HSE06 run on bixbyite In2O3 (Ia-3), Hg at the In position (Hg_In), charge 0, spin 1/2, on the In site with 6 O at a mean 2.19 Å, about C2 symmetry, nucleus: In with 6 O at 2.12 to 2.23 Å, 2.23 Å from the atom with the most spin, mean of 2 alike (remark: the isotropic part lacks core polarization) finished: ¹¹⁵In isotropic hyperfine constant = -62.2 MHz, ¹¹⁵In anisotropic HF coupling A_aniso (A∥ = A_iso + 2A_aniso) = -0.61 MHz